Simulation summary

We ran HSE06 on an O vacancy near the interface of SiO2 on 4H-SiC(1-100) (4.6 Å into the amorphous SiO2 from interface 2, at a site bonded to 2 Si) (remark: one site in one model) and found that its net spin moment, q = -2 is 0.00 μB and its shortest Si–Si internuclear distance across the vacancy with defect charge q = -2 is 5.51 Å.
We ran HSE06 on O interstitial near the amorphous SiO2/amorphous InGaZnO4 interface (2.9 Å into the amorphous InGaZnO4 from interface 2, bonded to 2 O + 1 Zn at charge +2, bonded to 1 In + 1 Si + 2 Zn at charge -2) (remark: one site in one model; its depth differs with its charge) and found that its net spin moment, q = -1 is 1 μB, its minimum bond length at the O atom (O–Si bond), charge state -1 is 1.727 Å, its atomic charge of O in the intrinsic atomic orbital basis, charge state -1 is -0.76 e and its largest atomic Hirshfeld spin population, on O, charge state -1 is 0.52 μB.